DFT results

We ran r²SCAN+rVV10 on ZnSn₂O₃ (Imm2, No. 44) and found that its average volume per atom is 17.1 Å^3/atom.
We ran r²SCAN+rVV10 on (OF2)(PF5) (P-1) and found that its average volume per atom is 13.0 Å^3/atom.